* c-In2O3, Al-on-In substitution complexed with a N-on-O substitution, charge +2, spin 1/2, on the In site with 6 O at a mean 2.19 Å, about C1 symmetry, nucleus: N with 1 O at 1.37 Å, 1 Al at 1.91 Å and 1 In at 2.53 Å, part of the defect and with the most spin: r2SCAN on HSE06 geometries quadrupole coupling eQVzz/h of ¹⁴N -6.02 MHz, net spin on the atom (in its Voronoi cell) 0.703 electrons
* Zn_Al near the a-Al2O3/a-InGa3Zn2O8 interface, 1.3 Å into the amorphous Al2O3 from interface 2, at a site bonded to 4 O: HSE06 (remark: one site in one model; the glass itself may hold the carrier; involves a charge at which the stack's own anions bond to each other; a charge may be bound only by the small cell; this method missed its lab check) transition level above valence band of amorphous InGa3Zn2O8 (+1/0) 0.88 eV, transition level below conduction band of amorphous InGa3Zn2O8 (+1/0) 1.98 eV, transition level above valence band of amorphous Al2O3 (+1/0) 0.53 eV, transition level below conduction band of amorphous Al2O3 (+1/0) 4.91 eV
* cubic Y2O3 (space group Ia-3), Si-on-Y substitution complexed with a Zr-on-Y substitution, charge 0, on the Y site with 6 O at 2.25 to 2.33 Å: r²SCAN Bader charge of O (one atom 3.5 Å from the defect's centre) -1.43 e, Bader charge of O (one atom 3.8 Å from the defect's centre) -1.44 e, Bader charge of Y (one atom 4.0 Å from the defect's centre) 2.21 e, Bader charge of Y (one atom 4.4 Å from the defect's centre) 2.15 e, Bader charge of O (one atom 4.4 Å from the defect's centre) -1.45 e, Bader charge of Y (one atom 4.5 Å from the defect's centre) 2.16 e
* α-cristobalite SiO2(101) with a single-silanol density of 4.9 nm⁻², band of the N-H stretch of NH bonded to Hf and N (one mode per cell) at the reacting site after the step O-HfCl3* + Me2NNH2 → O-HfCl2(NHNMe2)* + HCl (earlier: HfCl4 binds at O-H and loses Cl as HCl), 1.6 nm² cell: r2SCAN+rVV10 (remark: not checked against measurements; the product may have lower forms) infrared intensity (per cell, field normal to the surface) 3.2 km/mol
* amorphous In-Ga-Zn oxide (In:Ga:Zn = 2:3:1), O atom (neighbours Ga at 1.98 Å (which has 4 O), In at 2.16 Å (6 O), In at 2.33 Å (5 O), In at 2.56 Å (6 O); 2.78 Å from the defect) at interstitial H (charge -1; as H on metal; nearest metals Ga at 1.7 Å, In at 2.2 Å, Ga at 2.8 Å, Zn at 2.9 Å and In at 3.0 Å): r²SCAN (remark: not checked against measurements; a learned potential made the glass; usually not the lowest form at this charge; includes a lasting rearrangement of the glass; without the cell's charged background, about 0.2 eV higher per unit of positive charge; with the core hole its sign may differ) initial-state O 1s binding-energy shift (relative to its element's mean in the defect-free film) 0.21 eV, initial-state O 1s binding-energy shift (relative to the same atom without the defect) 0.90 eV
* the aqueous equilibrium [Cu(CH2N5)2(H2O)3] ⇌ [Cu(CH2N5)2(OH)(H2O)2]⁻ + H⁺, ligand, in any protonation state: 5-aminotetrazolate: ωB97M-V/SMD//B3LYP-D4 with 12 explicit outer waters (remark: this method missed its lab check; the method's mean absolute error on like measurements is 1.6 log units) pKa at 25 °C 6.9, standard Gibbs energy of reaction at 25 °C 39.6 kJ/mol
* AlN, C-on-N substitution complexed with a Ge-on-Al substitution, charge -1, spin 1/2, about Cs symmetry, nucleus: C with 1 Ge at 1.91 Å and 3 Al at 1.93 to 1.95 Å, part of the defect, 1.91 Å from the atom with the most spin: r2SCAN on HSE06 geometries (remark: this charge is never the stable one) net spin on the atom (in its Voronoi cell) 0.002 electrons
* ZnTe (F-43m) at a substitutional Sb doping level of 5.6×10²⁰ cm⁻³ (Te-site dopant fraction x = 3.12%), periodic array of neutral dopants, at the undoped r2SCAN+rVV10 lattice, no spin-orbit coupling: LAK on r2SCAN geometries (remark: the same calculation in HSE06 missed its lab check) calculated change in the band gap on doping (between the host-like band edges) -0.104 eV
* aqueous-phase rupture of the Ge–Si linkage in GeH(SiH3)(OH)-SiH3, a cluster mimicking SiGe, by HF2⁻ in the presence of NH4⁺, 3 further explicit waters, etchant at 1 mol/L, its parts already together, direct path with no adduct: ωB97M-V/SMD//B3LYP-D4 (remark: this method missed its lab check) electronic energy of the reactant complex relative to the separated reactants -31.8 kJ/mol, electronic energy of the transition state relative to the separated reactants (Ge-F forms, Ge-Si breaks and 2 H transfers) 102.1 kJ/mol, electronic energy of the product complex relative to the separated reactants -71.2 kJ/mol
* hydroxylated m-HfO2(-111) with terminal and bridging OH coverages of 2.3 and 2.3 nm⁻², C atom (in C6H14O3V; bonded to 3 H and C; one of 4 alike) of the adsorbed product of the step O-H* + VO(OiPr)3 → O-VO(OiPr)2* + iPrOH, coverage 0.76 per nm²: r2SCAN on r2SCAN+rVV10 geometries (remark: the product may have lower forms) Bader charge of C (ground state) 0.07 e, Bader charge of C (with the core hole, counting its charge) -1.10 e, adsorbate's gain of Bader electrons with the core hole (which overstates the charge transfer) 0.15, range of the initial-state C 1s shifts over the like atoms (highest less lowest) 0.09 eV
* As dangling bond (backed by two Ga) with Se in place of the As near the interface of Al2O3 on As-terminated GaAs(001), 0.7 Å into the GaAs from interface 1, the upper As-terminated (001) face of GaAs against Al2O3: HSE06 (remark: one site in one model; this method missed its lab check) isotropic As-75 hyperfine coupling of the atom with the most spin (charge state +1) 123.4 MHz
* GaN, Mn-on-Ga substitution complexed with a Sc-on-Ga substitution, charge +2, spin 1, about Cs symmetry, nucleus: Sc with 4 N at 2.04 to 2.14 Å, part of the defect, 3.18 Å from the atom with the most spin: DD-PBE0 on HSE06 geometries (remark: transition-metal guests' couplings missed their lab check) isotropic ⁴⁵Sc hyperfine coupling a 8.93 MHz, axial ⁴⁵Sc hyperfine coupling b (A∥ = a + 2b) 0.87 MHz
* NiSi(010) (clean surface, Pnma indexing, b = shortest axis), surface Si atom (bonded to 4 Ni, and to S of the adsorbate; level with the adsorbate-free surface's top heavy atom) beside reacted BuSH (split into C4H9S (on Si) and H (on Si)), coverage 0.89 per nm²: r2SCAN ΔSCF on r2SCAN+rVV10 geometries (remark: its lab check passed, but had no case like this; the thin slab distorts; the surface is metastable, as it has a lower form; other products may be lower) core-level Si 2p3/2 binding energy (from the Fermi level, calibrated to one measured line) 99.46 eV, core-level Si 2p3/2 binding-energy shift (relative to the substrate's own line) -0.11 eV, initial-state part of the Si 2p3/2 shift (relative to the substrate's own line) 0.02 eV, final-state (screening) part of the Si 2p3/2 shift (relative to the substrate's own line) -0.13 eV
* C_Al near the a-Al2O3/a-InGaZnO4 interface, 0.1 Å into the amorphous Al2O3 from interface 2, at a site bonded to 4 O: r²SCAN (remark: one site in one model; shallow levels aren't counted; includes a wider rearrangement of the stack) stable charge across the gap of amorphous InGaZnO4 1 e
* NbAl3 (space group I4/mmm), D022 structure, in tension along [111], other stresses relaxed: r²SCAN distance between the Nb-Al neighbours that the load stretches most (at 0% tensile strain) 2.875 Å, distance between the Nb-Al neighbours that the load stretches most (at 1% tensile strain) 2.897 Å, distance between the Nb-Al neighbours that the load stretches most (at 2.5% tensile strain) 2.931 Å, distance between the Nb-Al neighbours that the load stretches most (at 5% tensile strain) 2.989 Å, distance between the Nb-Al neighbours that the load stretches most (at 7.5% tensile strain) 3.047 Å, distance between the Nb-Al neighbours that the load stretches most (at 10% tensile strain) 3.105 Å
* diffusion of the Si self-interstitial along the coincidence interface of B20 CoSi(001) with TiN(001), matched at 4:9 surface cells, rotated by 0°, TiN strained by -2.4% and -2.4%: PBEsol (remark: the same calculation in r2SCAN missed its lab check; an idealized interface; not relaxed in its magnetic state; the defect's lowest form includes an antisite, and might come apart; the interface was relaxed in a higher electronic state) segregation energy from the same defect in bulk CoSi (negative if bound) -4.63 eV